First-principles data

Calculations on the aqueous cleavage of the Si-F bond of SiH3-F by OH⁻ (3 further explicit waters, etchant at 1 mol/L, associative path) with r²SCAN-D4/SMD//B3LYP-D4 (remark: this method missed its lab check; rough, as its top isn't a saddle) yield a Gibbs free energy barrier at 25 °C (largest rise from the reactants or any preceding minimum) of 29.4 kJ mol⁻¹ and a decadic logarithm of the Eyring–Polanyi rate per bond in s⁻¹ at 25 °C with etchant at 1 mol dm⁻³ of 7.6. Calculations on the gas-phase insertion Si(CH3)4 + SiH2 → CH3SiH2Si(CH3)2CH3 with transition-state theory with Eckart tunneling on ωB97M-V//ωB97X-D3(BJ) (remark: this method missed its lab check on rates; may be far slower at low pressure) yield a log10 of the bimolecular rate constant in cm³/(molecule·s) at 100 °C (high-pressure limit) of -20.5, a log10 of the bimolecular rate constant in cm³/(molecule·s) at 200 °C (high-pressure limit) of -19.1, a log10 of the bimolecular rate constant in cm³/(molecule·s) at 300 °C (high-pressure limit) of -18.1 and a log10 of the bimolecular rate constant in cm³/(molecule·s) at 400 °C (high-pressure limit) of -17.4. Calculations on the gas-phase reaction SiI3N(CH3)2 → SiIN(CH3)2 + I2 with transition-state theory on CCSD(T)//PBE0-D3(BJ) with Lindemann falloff (remark: the same calculation in ωB97M-V missed its lab check on main-group rates) yield a common logarithm of the gas-phase rate coefficient in s⁻¹ at 300 °C, N<sub>2</sub> pressure 100 Pa of -11.6. With transition-state theory on ωB97M-V//r²SCAN+rVV10, we obtain for tetraisopropoxohafnium adsorbed on (3 NH<sub>2</sub> + 1 NH<sub>3</sub>) per 4 top Al atoms on AlN(0001) (1.00 nm² supercell, gas pressure 10 Pa) (remark: not checked against measurements; crowded by its periodic images; the polar slab has an unscreened field) a log10(equilibrium coverage) of the molecularly adsorbed species at 250 °C, as a fraction of sites and with reactions neglected of -2.5. With CCSD(T)//ωB97X-D3(BJ), we obtain for the electron-induced loss of a singly charged bromine cation from gas-phase SiBr<sub>2</sub>I leaving neutral SiBrI and 2 free electrons (remark: not checked against measurements) a thermochemical reaction threshold ΔE(0 K) of 13.83 eV. With transition-state theory on rev-vdW-DF2//r²SCAN+rVV10, we obtain for the reaction HfCp(NMe2)3 → C11H22HfN3* + H* (by C-H scission; HfCp(NMe2)3 = (cyclopentadienyl)tris(dimethylamido)hafnium) at a full inhibitor layer of ethanethiol (bound by EtSH → C2H5S* + ½ H2; 6.1 per nm²) on clean (110) facet of W (1.48 nm² supercell, gas pressure 10 Pa) (remark: not checked against measurements; a product has no bond to the surface, and might desorb; an unconfirmed saddle; with estimated vibrations) a log10 of the backward rate constant (s⁻¹) at 250 °C of -4.8. Calculations on an F atom (bonded to Hf, and to Mo of the surface; one of 3 alike) of intact adsorbed HfF4 on uncovered (110) face of molybdenum (surface coverage 0.89 nm⁻²) with r²SCAN on r²SCAN+rVV10 geometries yield an initial-state Bader charge of F (no core hole) of -0.75 e, a QTAIM charge of F in the presence of the core hole, including the hole's charge of -0.05 e and a ΔN<sub>Bader</sub> of the adsorbate (core-hole state minus ground state, overestimates charge transfer) of 0.54. Calculations on the ionization of [Ni(C<sub>2</sub>H<sub>8</sub>N<sub>2</sub>)(H<sub>2</sub>O)<sub>4</sub>]²⁺ in water to H⁺ and the conjugate base [Ni(C<sub>2</sub>H<sub>8</sub>N<sub>2</sub>)(OH)(H<sub>2</sub>O)<sub>3</sub>]⁺ (ligand, in any protonation state: ethylenediamine) with ωB97M-V/SMD//B3LYP-D4 with 12 explicit outer waters (remark: this method missed its lab check; the method's mean absolute error on like measurements is 1.6 log units) yield a pKa (25 °C) of 8.7 and a ΔG° of reaction at 25 °C of 49.5 kJ mol⁻¹. Calculations on pyridine adsorbed on amorphous SiO2 with 2.1 OSiMe3 and 2.1 OH per nm² (coverage 0.69 × 10¹⁴ cm⁻², molecular state) with r²SCAN+rVV10 (remark: distant slab atoms move, so it may depend on the cell's size; one small patch, and a learned potential made the glass; the surface is metastable, as it has a lower form) yield a net atoms-in-molecules (Bader) charge on the adsorbate of 0.07 e and an adsorbate-induced shift of the vacuum level of -0.43 eV. With B2GP-PLYP-D3(BJ)//ωB97X-D3(BJ), we obtain for the gas-phase dissociative ionization e⁻ + Sn(iPr) → Sn⁺ + iPr + 2 e⁻ (remark: not checked against measurements) a thermochemical reaction threshold ΔE(0 K) of 8.94 eV. With ωB97X-D3(BJ), we obtain for gaseous SnMe3(NH2)⁺ (doublet, cation of: amidotrimethyltin) a Hirshfeld charge of the tin atom of 0.67 e, a Hirshfeld fragment charge per coordinated methyl group of 0.00 e, a Hirshfeld charge of the amido ligand of 0.35 e, an unpaired spin population on tin from Hirshfeld analysis of 0.02, a Hirshfeld spin population per CH3 ligand of 0.02 and a Hirshfeld spin population ρ<sub>s</sub>(amido) of 0.94. Calculations on a 3-layer stack of WSi2N4 in AbBcBbA BaAcAaB AbBcBbA stacking (sites lettered from the bottom, anions in capitals) with optB86b-vdW (remark: not checked against measurements) yield a ⟨φ⟩_2 − ⟨φ⟩_1 (layer averages of the electrostatic potential at the atoms, numbered from the lowest layer) of 5.3 mV and a ⟨φ⟩_3 − ⟨φ⟩_2 (layer averages of the electrostatic potential at the atoms, numbered from the lowest layer) of -5.3 mV. With ωB97X-D3(BJ), we obtain for gaseous NiHI(CO)3 a dipole moment μ of 3.63 D. Calculations on an O atom (bonded to 2 Al at 1.83 to 2.03 Å and 2 Zn at 1.96 to 2.00 Å; bonded to the added Al; 0.6 Å into the amorphous InGaZn4O7 from the interface) at Al on Zn's site with added H (charge +2; 2.2 Å into the amorphous InGaZn4O7 from the interface) in a stack of amorphous InGaZn<sub>4</sub>O<sub>7</sub> capped with amorphous Al<sub>2</sub>O<sub>3</sub> with HSE06 ΔSCF (remark: atoms' shifts narrowly missed their lab check; one small model of the interface; includes a wider rearrangement of the stack) yield an O 1s chemical shift relative to the same atom in the absence of the defect of 1.02 eV. Calculations on the point defect N<sub>Si</sub> in beta-Si<sub>3</sub>N<sub>4</sub> (charge -3, atom: Si with 5 N at 1.70 to 1.89 Å, 1.9 Å from the defect) with PBEsol ΔSCF on r²SCAN geometries (remark: such values missed their lab check; the frozen core may make Si's shifts 10 to 20% too large) yield a ΔBE(Si 2p) vs. defect-free bulk of -2.05 eV. With harmonic transition-state theory on optB88-vdW//rev-vdW-DF2, we obtain for *CH<sub>3</sub>C(O)CHC(CH<sub>2</sub>)O + *O → *CH<sub>2</sub>C(O)CHC(CH<sub>2</sub>)O + *OH on Ru(0001) (remark: the same calculation in rev-vdW-DF2 missed its lab check on barriers; the barrier may be too low, as DFT didn't follow the whole path) a 200 °C forward rate constant per site at unit coverages, log10(k/s⁻¹) of 1.1, a 300 °C forward rate constant per site at unit coverages, log10(k/s⁻¹) of 3.1, a 400 °C forward rate constant per site at unit coverages, log10(k/s⁻¹) of 4.6 and a log10 k<sub>b</sub> (s⁻¹ per site, unit coverages) at 300 °C of 4.7. Calculations on Mo substituting for one Ir atom at a depth of 1.8 Å in Ir(100) with rev-vdW-DF2 (remark: the real surface reconstructs, unlike this one) yield a h_Mo above the clean-surface top atomic plane of -1.75 angstrom, a Mo displacement from the ideal lattice site of 0.07 angstrom, a Mo–Ir nearest-neighbour distance of 2.61 angstrom, a q<sub>Bader</sub>(Mo) of 1.13 e and a greatest distance moved by a host atom of 0.02 angstrom. With HSE06 on r²SCAN geometries, we obtain for an O atom (bonded to 3 In and 1 Ga at 2.00 to 2.34 Å) in amorphous oxide with a metal composition of In:Ga:Zn = 3:1:1 (undefected host, quenched structure no. 4) (remark: such values missed their lab check; a learned potential made the glass; the sign means little, as η is near 1) a ¹⁷O quadrupolar coupling constant C_Q of -1.07 MHz. Calculations on the reaction O-H* + InMe3 → O-InMe2* + CH4 (InMe3 = trimethylindium) on amorphous Al<sub>2</sub>O<sub>3</sub> surface bearing 7.2 OH groups per nm² (1.11 nm² supercell, gas pressure 10 Pa) with transition-state theory on HSE06-D3(BJ)//r²SCAN+rVV10 (remark: r2SCAN+rVV10 missed its lab check on sticking probabilities; one patch of a glass that a learned potential made; the slab has a lower form; with estimated vibrations) yield a log10 of the backward rate constant (s⁻¹) at 250 °C of -3.4 and a log10 of the reactive sticking probability at 250 °C of 0.0. Calculations on the gas-phase ion-pair formation e⁻ + SbH2(SMe) → SbH2⁺ + SMe⁻ + e⁻ with ωB97M-V//ωB97X-D3(BJ) (remark: not checked against measurements) yield a thermochemical reaction threshold ΔE(0 K) of 9.17 eV. With HSE06 ΔSCF on r²SCAN+rVV10 geometries, we obtain for a surface Zr atom (bonded to 6 O, and to O of the adsorbate; 1.6 Å below the adsorbate-free surface's top heavy atom) beside the adsorbed product of the step O-Hf(C5H5)(NMe2)2* + H2O → O-Hf(C5H5)(NMe2)(OH)* + HNMe2 (earlier: HfCp(NMe2)3 binds at O-H and loses NMe2 as HNMe2) on hydroxyl-covered monoclinic ZrO<sub>2</sub>(-111) with a bridging OH density of 4.5 × 10¹⁴ cm⁻² (surface coverage 0.75 nm⁻²) (remark: its lab check passed, but had no case like this; the product may have lower forms; less sure for a transition metal in a compound) a zirconium 3d5/2 core-electron binding energy shift (ΔCEBE) from the same level in the substrate of 0.01 eV. With r²SCAN + T-matrix and Boltzmann transport, we obtain for K on Ga's site in wurtzite GaN (space group P63mc) (charge -2, no free-carrier scattering, 1e20 defects/cm³) (remark: this method missed its lab check on dopants that give free carriers; the defect's scattering is probably a little low) a mean phonon scattering rate at 1 THz due solely to defect-induced IFC changes of 0.35 ns⁻¹, a mean phonon scattering rate at 1.5 THz due solely to defect-induced IFC changes of 2.3 ns⁻¹, a mean phonon scattering rate at 2 THz due solely to defect-induced IFC changes of 17 ns⁻¹, a mean phonon scattering rate at 3 THz due solely to defect-induced IFC changes of 150 ns⁻¹, a mean phonon scattering rate at 4 THz due solely to defect-induced IFC changes of 79 ns⁻¹ and a mean phonon scattering rate at 6 THz due solely to defect-induced IFC changes of 73 ns⁻¹. Calculations on the point defect Zr<sub>i</sub> in Si (charge +1, spin 3/2, about Td symmetry, nucleus: Si with 4 Si at 2.35 to 2.36 Å, 6.1 Å from the atom with the most spin, mean of 24 alike) with HSE06 yield an atomic spin population (Voronoi partitioning) of 0.010 electrons, a s contribution to the site's PAW-sphere spin magnetisation of 0.001 electrons and a p-projected spin magnetization within the atom's PAW sphere of 0.002 electrons. Calculations on an In atom (neighbours O at 2.05, 2.08, 2.15, 2.17 and 2.25 Å; nearest metal Ga at 3.01 Å; 2.56 Å from the defect) at interstitial H (charge +1; as a hydroxyl; nearest metals In at 2.5 Å, In at 2.6 Å, Ga at 2.6 Å, In at 2.6 Å and In at 2.7 Å) in amorphous In-Ga oxide (In:Ga = 2:1) with LAK on r²SCAN geometries (remark: such values missed their lab check, which had only other elements; a learned potential made the glass) yield a C_Q (e²qQ/h) of ¹¹⁵In of 356 MHz and an EFG asymmetry parameter η of 0.38. With HSE06 (partly with r²SCAN force constants) + T-matrix and Boltzmann transport, we obtain for the point defect Cu<sub>Al</sub> in AlAs (defects of charge -2, ignoring scattering from mobile carriers) (remark: the same calculation in r2SCAN missed its lab check on dopants that give free carriers; the defect's scattering is probably a little low) a lattice thermal conductivity κ<sub>L</sub> (300 K, 1e17 defects/cm³) of 99.8 W/m-K, a phonon thermal conductivity at 300 K and a defect density of 1 × 10¹⁸ cm⁻³ of 96.9 W/m-K, a κ<sub>lat</sub>(300 K) at a defect concentration of 1×10¹⁹ cm⁻³ of 79.3 W/m-K, a lattice thermal conductivity κ<sub>L</sub> (300 K, 1e20 defects/cm³) of 41.0 W/m-K and a phononic thermal conductivity at 300 K with 1 × 10²¹ defects per cubic centimetre of 16.4 W/m-K. Calculations on an O atom (bonded to 2 In and 1 Zn; 3.41 Å from the defect) at an O vacancy holding one H (charge -1; as H on metal; the missing O was bonded to 3 In and 1 Ga; nearest metals Ga at 1.9 Å, In at 2.6 Å, In at 2.7 Å, In at 3.1 Å and Ga at 3.2 Å) in amorphous InGaZnO<sub>4</sub> with a low mass density of 5.53 g cm⁻³ with LAK on r²SCAN geometries (remark: such values missed their lab check; a learned potential made the glass; metals trap two of the electrons, and in HSE06 such forms are almost never as stable as charge +1; includes a lasting rearrangement of the glass) yield a ¹⁷O quadrupolar coupling constant C_Q of 4.40 MHz. With rev-vdW-DF2//r²SCAN+rVV10, we obtain for the etch step CF3I(g) → CF3 (on 1 Hf and 1 O) + I (on 2 Hf) (CF3I breaking its C-I bond) on bare monoclinic HfO2(-111) (1.31 nm² cell) (remark: not checked against measurements) an E(TS) − E(adsorbed state) of 1.78 eV, a transition-state energy relative to the separated reactants of 1.24 eV, an E<sub>a</sub>,rev of 3.73 eV and a highest overall barrier between any state and a later state on the energy profile of 1.78 eV. Calculations on the reaction Si-N + HCl → Si-Cl + H-N of one molecule with one Si-N bond in a-SiCN:H (39 at.% H, Si<sub>36</sub>N<sub>22</sub>C<sub>28</sub>H<sub>54</sub>) (Si bonded to 2 N and 2 C is attacked and N bonded to 1 H and 2 Si leaves, its remaining bonds at 116° and 118° to the one 1.77 Å bond chosen for a low TS) with PBE0-D3(BJ) on r²SCAN+rVV10 geometries (remark: the glass is a bond-switching model) yield a calculated E<sub>LUMO</sub> − E<sub>HOMO</sub> at Γ for the starting cell without the molecule of 5.49 eV. With HSE06 (partly with r²SCAN force constants) + T-matrix and Boltzmann transport, we obtain for the point defect Hf<sub>C</sub> in 3C-SiC (space group F-43m) (q = +2, Hf relaxed into a vacancy–Hf_i-like complex, phonon–electron scattering omitted, n<sub>def</sub> = 1 × 10^20 cm^-3) (remark: the same calculation in r2SCAN missed its lab check on dopants that give free carriers; the defect's scattering is probably a little low; from a small supercell, whose images affect the defect strongly) a mean phonon relaxation rate due to defect scattering at 2 THz of 4.6 ns⁻¹, a mean phonon relaxation rate due to defect scattering at 3 THz of 67 ns⁻¹, a mean phonon relaxation rate due to defect scattering at 4 THz of 800 ns⁻¹, a mean phonon relaxation rate due to defect scattering at 6 THz of 330 ns⁻¹, a mean phonon relaxation rate due to defect scattering at 8 THz of 230 ns⁻¹ and a mean phonon relaxation rate due to defect scattering at 12 THz of 220 ns⁻¹. With ωB97M-V//ωB97X-D3(BJ), we obtain for gaseous SbFBr2 (name: dibromofluoroantimony) a cation relaxation energy (E<sub>relaxed</sub> − E<sub>neutral</sub> geometry) of -0.37 eV and a negative-ion energy change on relaxing from the neutral's geometry of -1.45 eV. Calculations on dissociative attachment of an electron to an isolated SnH<sub>2</sub>(thf) molecule to give SnH(thf) and an atomic hydrogen anion (thf: tetrahydrofuran) with PBE0-D3(BJ)//ωB97X-D3(BJ) (remark: not checked against measurements) yield a thermochemical reaction threshold ΔE(0 K) of 2.06 eV. With dielectric-dependent r²SCAN hybrid on r²SCAN geometries, we obtain for the perfect 0° (screw) dislocation in Ge (space group Fd-3m) (Burgers vector 1/2⟨110⟩, line along ⟨110⟩, core structure: glide set, reconstructed with a double period, dipole array with cores 20 Å apart) (remark: the same calculation in HSE06 missed its lab check; an electronic state is unsure) an E<sub>HOMO</sub> − E<sub>VBM</sub>(bulk), with bulk E<sub>g</sub> = 0.59 eV of 0.16 eV and a LUMO energy above the bulk valence-band edge, with a bulk bandgap of 0.59 eV of 0.26 eV.